DFT results

OH-terminated amorphous InGaZnO<sub>4</sub> (6.9 OH nm⁻²), band of the Ga-O stretch of OH bonded to Ga (the lower in wavenumber of 2 such; one mode per cell) at the reacting site before the step O-H* + SiMe3(NMe2) → O-SiMe3* + HNMe2, 1.2 nm² cell | GGA-PBEsol (remark: such values missed their lab check in r2SCAN+rVV10; one small patch, and a learned potential made the glass) | band position (harmonic approximation): 606 cm^-1
amorphous Ga-Zn oxide (Ga:Zn = 2:1), Zn atom (bonded to 4 O; 3.51 Å from the defect) at an O vacancy holding two H (charge +2; as one H on metal and a hydroxyl; the missing O was bonded to 2 Ga and 2 Zn; nearest metals Ga at 1.7 Å, Ga at 2.3 Å, Zn at 2.4 Å, Zn at 2.5 Å and Ga at 3.5 Å) | r²SCAN (remark: not checked against measurements; a learned potential made the glass; without the cell's charged background, about 0.2 eV higher per unit of positive charge; with the core hole its sign may differ) | initial-state ΔBE(Zn 1s) vs. the Zn mean in the defect-free film: -0.14 eV | initial-state Zn 1s core-level binding energy shift relative to the same atom in the defect-free structure: -0.04 eV
HfO<sub>2</sub> in the antipolar Pbca structure, dual-substituted on the cation sublattice with 3.12% Ba and 6.25% Nb, stress-free, one quasi-random Hf29Nb2BaO64 cell | GGA-PBEsol (remark: not checked against measurements) | energy difference from the polar Pca2_1 phase, E − E(Pca2_1): -17.4 meV per formula unit
clean Ir(111), surface Ir atom (bonded to 9 Ir, and to Si of the adsorbate; 0.1 Å above the adsorbate-free surface's top heavy atom; one of 2 alike) beside intact adsorbed SiCl2, coverage 0.98 per nm² | RPBE ΔSCF on r2SCAN+rVV10 geometries (remark: its lab check passed, but had no case like this; at best metastable, as a reacted form is lower) | Ir 4f7/2 BE (vs. E<sub>F</sub>, one-point calibration to experiment): 60.44 eV | Ir 4f7/2 BE shift from the substrate signal: -0.37 eV
Ni2Si (Pnma), interstitial Ni | RPBE + transition-state theory with r2SCAN vibrations (remark: the same calculation in r2SCAN missed its lab check on diffusion in compounds; the path runs obliquely to this direction) | log10 of the defect diffusion coefficient along the a axis in cm²/s at 300 °C: -4.5
bixbyite In<sub>2</sub>O<sub>3</sub>, Tc incorporated on the In sublattice (TcIn), charge +1, spin 3/2, on the In site with 6 O at a mean 2.18 Å, about S6 symmetry, nucleus: O with 4 In at 2.12 to 2.23 Å, 4.08 Å from the atom with the most spin, mean of 6 alike | HSE | isotropic ¹⁷O hyperfine constant A<sub>iso</sub>: -1.85 MHz | anisotropic part b of the ¹⁷O hyperfine interaction (A∥ = a<sub>iso</sub> + 2b): -0.32 MHz | e²qQ/h for ¹⁷O: -1.27 MHz | EFG asymmetry (V<sub>xx</sub> − V<sub>yy</sub>)/V<sub>zz</sub>: 0.89 | integrated spin magnetization in the atom's Voronoi volume: 0.009 electrons | s-orbital spin population in the atom's PAW sphere: 0.001 electrons
SrO (Fm-3m, no. 225), cleavage along the (110) plane, cut between atomic planes 1.82 Å apart, with Sr and O outermost on both sides | PBEsol on rescaled r2SCAN geometries (remark: not checked against measurements) | ideal work of separation to form two surfaces relaxed with (1×1) periodicity: 2.51 J m⁻² | unrelaxed cleavage energy (total for both faces): 2.89 J m⁻² | σ<sub>max</sub> of the rigid traction–separation curve (estimated at the r²SCAN peak position): 16.4 GPa
Ge on Si's site near the interface of pseudomorphic Si0.5Ge0.5 on Si(001), 7.5 Å into the Si from interface 1, at a site bonded to 4 Si | HISS (remark: one site in one model; shallow levels aren't counted) | charge state with the lowest formation energy at every Fermi level in the Si<sub>0.5</sub>Ge<sub>0.5</sub> gap: 0.00 e
the aqueous oxidation of the Si-H bond of SiH(SiH3)2-H (a cluster model of silicon) by HOCl, 3 further explicit waters, etchant at 1 mol/L, one-step oxidation | ωB97M-V/SMD//B3LYP-D4 (remark: this method missed its lab check) | Gibbs energy of the transition state relative to the separated reactants (Si-O forms, H-O forms, Si-H breaks, O-Cl breaks and H transfer, 25 °C): 140.8 kJ/mol
tungsten substituting for gallium together with added hydrogen near the amorphous HfO<sub>2</sub>/amorphous InGa<sub>3</sub>Zn<sub>2</sub>O<sub>8</sub> interface, 1.5 Å into the amorphous InGa3Zn2O8 from interface 1 | HSE (remark: one site in one model; includes a wider rearrangement of the stack; not checked against measurements) | E<sub>reaction</sub> (passivation, H<sub>2</sub> reservoir) at E<sub>F</sub> = E<sub>midgap</sub> of amorphous InGa<sub>3</sub>Zn<sub>2</sub>O<sub>8</sub>, negative for exothermic: -2.57 eV
solid Fe(C10H14O2)(CO)3 (C10H14O2 has SMILES CC(=O)OC1=CCC(C)(C)C=C1), molecular crystal, space group P21/c, 4 formula units per primitive cell | r2SCAN+rVV10//rev-vdW-DF2 (remark: the same calculation in rev-vdW-DF2 missed its lab check on differences between like compounds) | static-lattice sublimation energy: 115.0 kJ/mol | estimated sublimation enthalpy ΔH<sub>sub</sub> at 298 K (static ΔE<sub>sub</sub> − 2RT): 110.0 kJ/mol
lone In ad-atom on Mo(100) | GGA-PBEsol (remark: probably depends on the cell's size) | energy change on exchange with a surface atom: 0.206 eV
reaction Al(CH3CH(CH2)CH3)3(g) + RuCp2(g) → RuAl(s) + 23/8 CH3C(CH2)CH3(g) + 7/2 CH3CCH(g) | r2SCAN+rVV10//rev-vdW-DF2 (remark: this method missed its lab check, putting depositions too far uphill) | electronic reaction energy ΔE<sub>r</sub>: 5.72 eV | Δ<sub>r</sub>G at 200 °C, p<sub>i</sub> = 1 bar for every gas: 1.47 eV | Δ<sub>r</sub>G at 300 °C, p<sub>i</sub> = 1 bar for every gas: 0.67 eV | Δ<sub>r</sub>G at 400 °C, p<sub>i</sub> = 1 bar for every gas: -0.14 eV
transition state of the gas-phase protolysis Rh(EtCp)(CO)2 + CH3SH → Rh(CH3S)(CO)2 + EtCpH, singlet path; EtCpH: 1-ethylcyclopentadiene | ωB97X-D3(BJ) | bond-breaking Rh···C distance: 2.33 Å | breaking-bond Rh-C MBO: 0.61 | bond-breaking H···S distance: 1.66 Å | breaking-bond H-S MBO: 0.46 | d(Rh–S) of the forming bond: 2.34 Å | Mayer bond order between the bond-forming Rh and S atoms: 0.68
O on As's site near the interface of Al2O3 on As-terminated In0.5Ga0.5As(001), 9.4 Å into the In0.5Ga0.5As from interface 2, the lower As-terminated (001) face of In0.5Ga0.5As against Al2O3, at a site bonded to 2 Ga + 2 In | HSE (remark: one site in one model) | net spin polarization N↑ − N↓ in charge state 0: 1 μB | nearest-neighbour distance of the O atom (O–Ga), q = 0: 1.916 Å | net atomic charge on the O atom from IAO population analysis, charge state 0: -0.77 e | highest Hirshfeld atomic spin density, on Ga, q = 0: 0.34 μB
InP, S-C pair (SP–CP), charge 0, atom: S with 4 In at 2.63 to 2.75 Å, part of the defect | r2SCAN ΔSCF (remark: such values missed their lab check, which had only other elements; one k-point can split like atoms by about 0.3 eV) | S 2p core-level shift with respect to S_P in the +1 charge state: -0.33 eV | initial-state contribution to the S 2p core-level shift relative to substitutional S on the P site in charge state +1: -0.33 eV | final-state relaxation contribution to the S 2p BE shift (reference: S on the P sublattice at charge +1): 0.00 eV
Ti<sub>3</sub>SiC<sub>2</sub> (P6<sub>3</sub>/mmc, no. 194), Li interstitial (Li<sub>i</sub>) | optB86b-vdW on r2SCAN geometries (remark: not checked against measurements) | dissolution energy of Li, referenced to bulk Li: 1.34 eV
bare α-Al2O3(0001), surface Al atom (bonded to 3 O, and to S of the adsorbate; 0.5 Å above the adsorbate-free surface's top heavy atom) beside intact adsorbed COS, coverage 0.73 per nm² | r2SCAN+rVV10 | minimum bond distance r<sub>min</sub>(Al–O): 1.70 Å | longest Al–O bond: 1.90 Å | aluminum–sulfur bond distance to the adsorbate: 2.29 Å
amorphous InGaZnO_x (In/Ga/Zn molar ratio 3/1/1), O atom (bonded to 3 In and 1 Zn; 3.61 Å from the defect) at interstitial H (charge -1; as a hydroxyl; nearest metals Zn at 2.4 Å, In at 2.6 Å, Ga at 2.6 Å, In at 2.7 Å and In at 2.9 Å) | r²SCAN (remark: not checked against measurements; a learned potential made the glass; metals trap two of the electrons, and in HSE06 such forms are almost never as stable as charge +1; includes a lasting rearrangement of the glass; without the cell's charged background, about 0.2 eV higher per unit of positive charge; with the core hole its sign may differ) | initial-state ΔBE(O 1s) vs. the O mean in the defect-free film: 0.30 eV | initial-state O 1s core-level binding energy shift relative to the same atom in the defect-free structure: 0.14 eV
SiH<sub>2</sub>Cl<sub>2</sub>* scission to SiH<sub>2</sub>Cl* + Cl* on Si-terminated IrSi (011) (axis convention b < a < c) precovered by 7.6 Si nm⁻², 1.57 nm² cell | harmonic transition-state theory on RPBE//rev-vdW-DF2 | log10 of the reactive sticking coefficient at 300 °C: -11.7
Bi<sub>2</sub>Te<sub>3</sub> (R-3m, no. 166), cleavage along the (0001) plane, tetradymite structure, cut between atomic planes 2.97 Å apart, with Te outermost on both sides | r2SCAN+rVV10 | longitudinal elastic constant normal to the plane: 32 GPa
initially bare hexagonal La2O3(0001), after adsorbing 3.3 HCl per nm², 1.20 nm² cell | RPBE//r2SCAN+rVV10 (remark: a rebuilt layer, which a real surface needn't reach) | shift of the vacuum level from the unmodified surface, relative to the potential deep in the slab: 0.79 eV
a-GaZnO (Ga:Zn = 1:1), Zn atom (bonded to 5 O; 2.95 Å from the defect) at interstitial H (charge -1; as a hydroxyl; nearest metals Zn at 2.3 Å, Zn at 2.4 Å, Ga at 2.6 Å, Zn at 2.9 Å and Ga at 2.9 Å) | HSE06 on r2SCAN geometries (remark: such values missed their lab check; a learned potential made the glass; metals trap two of the electrons; includes a lasting rearrangement of the glass) | ⁶⁷Zn NQCC (C_Q): -17.6 MHz
In-segregated Cu(111)/3C-SiC(-1-1-1) coincidence interface, C-terminated, substituting for Cu 0.9 Å from the interface plane, one solute atom per 0.72 nm², matched at 13:9 surface cells, rotated by 13.9°, SiC strained by -1.4% and -1.4% | r²SCAN (remark: not checked against measurements; an idealized interface, with no sites tried inside the SiC) | solute segregation energy, referenced to a substitutional site in bulk Cu (negative values favour segregation): 0.02 eV
clean β-Si<sub>3</sub>N<sub>4</sub>(0001) slab, B atom (in B2H5; bonded to 3 H and B, and to N of the surface; B-B 1.85 Å, B-surface N 1.59 Å) of reacted B2H6 (split into B2H5 (on N and Si) and H (on Si)), coverage 0.67 per nm² | PBEsol ΔSCF on r2SCAN+rVV10 geometries (remark: its lab check passed, but had no case like this; the surface is metastable, as it has a lower form; other products may be lower) | BE(B 1s) relative to E<sub>vac</sub> of the surface prior to adsorption (single-line experimental calibration): 195.77 eV
W on Ga's site with added H near the interface of amorphous Al2O3 on β-Ga2O3(-201), 7.0 Å into the β-Ga2O3 from interface 1 | HSE (remark: one site in one model; the passivant doesn't stay bonded at the defect; its depth differs with its charge; this method missed its lab check) | isotropic part of the 183W hyperfine tensor at the atom with the largest spin, charge state +2: -146.2 MHz
interstitial O near the interface of amorphous HfO2 on monolayer MoS2, 0.2 Å into the monolayer MoS2 from interface 2, bonded to 1 Hf + 1 S at charge 0, bonded to 1 H + 2 Hf at charge -2 | HSE06+D3(BJ) (remark: one site in one model; a metastable level; this method missed its lab check) | optical charge transition level from -1 to 0 with respect to the VBM of single-layer MoS<sub>2</sub>, positive upward: 1.73 eV | E(q = 0, geometry of q = -1) − E(q = 0, relaxed geometry): 0.38 eV | configuration coordinate displacement ΔQ for the 0/-1 transition: 3.1 amu^½ Å
clean amorphous HfO<sub>2</sub> surface, O atom (bonded to H and C, and to Hf of the surface; donating an H bond to O) of intact adsorbed MeOH, coverage 0.84 per nm² | PBEsol ΔSCF on r2SCAN+rVV10 geometries (remark: not checked against measurements; one small patch, and a learned potential made the glass; at best metastable, as a reacted form is lower) | ΔBE(O 1s) vs. O bonded to H and C in MeOH(g): -0.28 eV
MgO, vacancy-B pair (VO–BMg), charge +2, spin 1/2, about Cs symmetry, nucleus: Mg with 5 O at 2.03 to 2.21 Å, 3.05 Å from the atom with the most spin, mean of 2 alike | DD-PBE0 on HSE06 geometries (remark: the isotropic part lacks core polarization) | ²⁵Mg isotropic hyperfine coupling constant: -17.2 MHz | anisotropic ²⁵Mg hyperfine coupling constant b (A∥ = a + 2b): -1.69 MHz
Li-P co-doped wurtzite AlN with 16.7% Li and 16.7% P on the cation sites, stress-free, one quasi-random Al32Li8P8N48 cell, uniform polarization reversal through the layered hexagonal structure | GGA-PBEsol (remark: not checked against measurements) | polarization reversal barrier: 170.4 meV per formula unit | ΔE between final and initial polarization states, E<sub>final</sub> − E<sub>initial</sub>, with dopants kept on their original sites: 4.3 meV per formula unit | c-axis spontaneous polarization, half the polarization change on switching: 136.3 μC/cm²
gas-phase dissociation S(OH)(OtBu) → S(OH) + OtBu | B2GP-PLYP-D3(BJ)//ωB97X-D3(BJ) (remark: not checked against measurements) | bond dissociation energy at 0 K: 2.79 eV
reaction SiH<sub>3</sub>N(CH<sub>3</sub>)<sub>2</sub>* → N(CH<sub>3</sub>)<sub>2</sub>* + SiH<sub>3</sub>* on Ni/Si-terminated NiSi(111) precovered with 1.9 (Cp) per nm², 1.54 nm² cell | RPBE//rev-vdW-DF2 (remark: a lower path, on which other bonds change too, may exist; any barrier to entering the layer is left out) | apparent activation energy relative to the gas-phase reactant: 1.04 eV